When the silicon self-interstitial (Si$_\text{i}$) in 3C-silicon carbide (3C polytype, charge +4, Td symmetry) is calculated with HSE06 at r2SCAN's lattice, the mean separation of the defect's silicon atom from 4 neighbouring carbon atoms is 1.825 Å.